Computed values

Crystal, Space group, Method, Calculated smallest valence-to-conduction band gap at the same k-point [eV]
MoSSe, P-6m2, HSEsol, 1.429